Within r2SCAN, CoGa2Al2 (space group P4mm) is found to have a ρ$_{calc}$ of 4.96 g/cm³, an E$_{hull}$ (compound itself excluded from the hull) of 216 meV per atom, a cohesive energy E$_c$ of 3.56 eV per atom and a density of states at the Fermi energy of 0.49 per eV per atom.

Within r2SCAN, CeTh$_7$O$_{16}$ (space group Fmmm, No. 69) is found to have a ρ$_{calc}$ of 9.64 g/cm³, an E$_{hull}$ (compound itself excluded from the hull) of 3 meV per atom and a cohesive energy E$_c$ of 7.92 eV per atom.

Ga16Sn7SiO40 (space group Pmm2) was studied in r2SCANh, where its ρ$_{calc}$ equals 5.87 g/cm³.

Cu$_2$VO$_4$ (space group I4$_1$/amd, No. 141) was studied in r2SCAN+U, where its ρ$_{calc}$ equals 5.13 g/cm³, its E$_{hull}$ (compound itself excluded from the hull) equals 5 meV per atom and its density of states at the Fermi energy equals 0.33 per eV per atom.

Within r2SCAN, Ca$_3$Hf$_2$O$_7$ (space group Cmc2$_1$, No. 36) is found to have a ρ$_{calc}$ of 6.14 g/cm³, an E$_{hull}$ (compound itself excluded from the hull) of 20 meV per atom and a cohesive energy E$_c$ of 6.82 eV per atom.

Within r2SCAN, Sm3ReO8 (space group P21/c) is found to have a ρ$_{calc}$ of 8.27 g/cm³ and an E$_{hull}$ (compound itself excluded from the hull) of -104 meV per atom.

Within r2SCAN, orthorhombic Al2PrN3 (space group Cmc21) is found to have a ρ$_{calc}$ of 5.02 g/cm³.

YPt5Al (space group P4/mmm) was studied in r2SCAN, where its ρ$_{calc}$ equals 15.37 g/cm³, its E$_{hull}$ (compound itself excluded from the hull) equals 65 meV per atom, its cohesive energy E$_c$ equals 6.09 eV per atom and its density of states at the Fermi energy equals 0.53 per eV per atom.

PbBi$_{14}$TcAs$_8$S$_{12}$ (space group Cm, No. 8) was studied in r2SCAN+rVV10, where its ρ$_{calc}$ equals 7.46 g/cm³, its E$_{hull}$ (compound itself excluded from the hull) equals 110 meV per atom and its cohesive energy E$_c$ equals 3.17 eV per atom.

Within r2SCAN+rVV10, ordered Nd$_2$Te$_{0.5}$Se$_{2.5}$ (space group I-4, No. 82) is found to have a ρ$_{calc}$ of 6.71 g/cm³ and an E$_{hull}$ (compound itself excluded from the hull) of 23 meV per atom.

Tl$_2$ThTe$_3$ (space group C2/m, No. 12) was studied in r2SCAN, where its ρ$_{calc}$ equals 7.45 g/cm³, its E$_{hull}$ (compound itself excluded from the hull) equals -38 meV per atom and its cohesive energy E$_c$ equals 3.79 eV per atom.

Y4Rh3Pt9 (space group Pm-3m) was studied in r2SCAN, where its ρ$_{calc}$ equals 14.81 g/cm³, its E$_{hull}$ (compound itself excluded from the hull) equals 34 meV per atom, its cohesive energy E$_c$ equals 6.16 eV per atom and its density of states at the Fermi energy equals 0.71 per eV per atom.